Calculated properties

When AgReO$_{4}$ in Pmn2$_{1}$, #31 is calculated with r2SCAN + spin-orbit coupling, the SOC-induced valence-band spin splitting is 0.00 meV, the α (VB spin splitting) is 0.08 eV Å, the conduction-electron spin splitting is 0.00 meV and the conduction-band spin-splitting coefficient α is 0.08 eV Å.
We ran r2SCAN + spin-orbit coupling on C$_{30}$H$_{44}$S$_{4}$ in P$\bar{1}$, #2 and found that its SOC-induced valence-band spin splitting is 0.00 meV, its α (VB spin splitting) is 0.00 eV Å, its conduction-electron spin splitting is 0.00 meV and its conduction-band spin-splitting coefficient α is 0.00 eV Å.
We ran r2SCAN + spin-orbit coupling on WMo2Se4S2 in P3m1 and found that its SOC-induced valence-band spin splitting is 0.00 meV and its conduction-electron spin splitting is 18 meV.
When C$_{12}$H$_{6}$Br$_{4}$O$_{4}$S in C2/c, #15 is calculated with r2SCAN + spin-orbit coupling, the SOC-induced valence-band spin splitting is 0.00 meV, the α (VB spin splitting) is 0.00 eV Å, the conduction-electron spin splitting is 0.00 meV and the conduction-band spin-splitting coefficient α is 0.00 eV Å.
When Ca6AuN3Br2 in P-3m1, No. 164 is calculated with r2SCAN + spin-orbit coupling, the SOC-induced valence-band spin splitting is 0.00 meV, the α (VB spin splitting) is 0.00 eV Å, the conduction-electron spin splitting is 0.00 meV and the conduction-band spin-splitting coefficient α is 0.00 eV Å.
We ran r2SCAN + spin-orbit coupling on C19H14N2O3 in P-1 and found that its SOC-induced valence-band spin splitting is 0.00 meV, its α (VB spin splitting) is 0.00 eV Å, its conduction-electron spin splitting is 0.00 meV and its conduction-band spin-splitting coefficient α is 0.00 eV Å.
We ran r2SCAN + spin-orbit coupling on KLa$_{2}$CuSe$_{4}$ in Cmcm, #63 and found that its SOC-induced valence-band spin splitting is 0.00 meV, its α (VB spin splitting) is 0.00 eV Å, its conduction-electron spin splitting is 0.00 meV and its conduction-band spin-splitting coefficient α is 0.00 eV Å.
We ran r2SCAN + spin-orbit coupling on Bi$_{2}$TeS$_{2}$ in R$\bar{3}$m, #166 and found that its SOC-induced valence-band spin splitting is 0.00 meV, its α (VB spin splitting) is 0.00 eV Å, its conduction-electron spin splitting is 0.00 meV and its conduction-band spin-splitting coefficient α is 0.00 eV Å.